Computed values

HgCuSe$_2$ (P3m1) / DFT (r2SCAN) / volume: 24.3 Å³/atom